Simulation summary

crystal	case	method	remark	²⁹Si A-tensor principal component of least magnitude [MHz]	median-magnitude eigenvalue of A(²⁹Si) [MHz]	largest-magnitude principal value of the ²⁹Si hyperfine tensor [MHz]
Si	As_i center, charge 0, spin 1/2, about Cs symmetry, nucleus: Si with 4 Si at 2.31 to 2.38 Å, 2.83 Å from the atom with the most spin, mean of 2 alike	hybrid DFT (HSE06)	the isotropic part lacks core polarization	-22.5	-25.1	-28.2